First-principles data

compound & space group & method & bulk elastic modulus [GPa] \\
\hline
LiZrBi & P4/nmm & HSE06 & 38 \\